formula & space group & theory & calculated least direct gap [eV] \\
\hline
orthorhombic Rb2CuF5 & Pnma & r²SCAN & 1.83 \\